{"formula": "ZnZr8C4", "sg": "I4/m, no. 87", "xc": "DFT-r2SCAN", "lightness in the CIE L*a*b* color space": 70, "CIE a*": 2, "b* coordinate in CIELAB colour space": 1, "chroma in the CIE L*a*b* colour space": 3}